r2SCAN on HSE06 geometries run on h-BN in P63/mmc, Be on B's site next to a vacancy of N, at the measured lattice, charge +1, spin 1/2, about Cs symmetry, nucleus: Be with 3 N at 1.56 to 1.92 Å, part of the defect, 3.0 Å from the atom with the most spin (remark: this charge is never the stable one; the sign means little, as η is near 1) finished: quadrupole coupling eQVzz/h of ⁹Be = -2.22 MHz